Computed values

PBEsol run on Ag6MgCl8 (space group Fm-3m), ε_biax = +0.8% in the (110) plane finished: energy relative to the unstrained cell = 0.301 meV/atom, mean in-plane stress, positive in tension = 0.292 GPa
SevenNet-l3i5 (machine-learned potential) run on Cd7S3Se2Te2 (space group Imm2), ε_biax = +0.5% in the (010) plane finished: energy relative to the unstrained cell = 0.314 meV/atom, mean in-plane stress, positive in tension = 0.337 GPa
PET-OMAD-S (machine-learned potential) run on HfTiCN (space group P4/mmm), +0.8% [001] uniaxial strain finished: energy relative to the unstrained cell = 1.225 meV/atom, uniaxial stress, positive in tension = 4.379 GPa
rigid-ion Morse (force field) run on ordered Si0.5Ge0.5O2 (space group Cmmm), -1.5% [001] uniaxial strain finished: energy relative to the unstrained cell = 2.795 meV/atom, uniaxial stress, positive in tension = -6.751 GPa
PET-MAD-S 1.6 (machine-learned potential) run on AgCoRhNb (space group Pmmm), ε_biax = +2% in the (001) plane finished: energy relative to the unstrained cell = 9.184 meV/atom, mean in-plane stress, positive in tension = 5.036 GPa
GFN1-xTB (tight binding) run on Si (space group C2/m), +1.6% biaxial strain in the (001) plane, other dimensions held finished: energy relative to the unstrained cell = 5.445 meV/atom, mean in-plane stress, positive in tension = 2.255 GPa
PET-MAD-S 1.6 (machine-learned potential) run on IrRu3 (space group Pmm2), ε_biax = +1.5% in the (010) plane finished: energy relative to the unstrained cell = 10.17 meV/atom, mean in-plane stress, positive in tension = 7.745 GPa
rigid-ion Morse (force field) run on Zr3GeO8 (space group Pmmm), +1% [010] uniaxial strain finished: energy relative to the unstrained cell = 1.534 meV/atom, uniaxial stress, positive in tension = 4.053 GPa